First-principles data

crystal; system; functional; remark; activation barrier (from the adsorbed state) [eV]; transition-state energy (relative to the separated reactants) [eV]
methylated a-SiO2 slab modeling SiOCH, bearing 2.8 Si-CH3 groups and 1.4 OH groups per nm²; reaction Ru(PhEt)(Et-chd) → Ru(PhEt)* + Et-chd (Ru(PhEt)(Et-chd) = (1-ethyl-1,4-cyclohexadiene)(ethylbenzene)ruthenium), 1.45 nm² cell; ωB97M-V//r²SCAN+rVV10; "r2SCAN+rVV10 missed its lab check on barriers; a lower path may exist; from a constrained structure, not a true saddle; one patch of a glass that a learned potential made; the slab may have a lower form"; 1.77; 0.74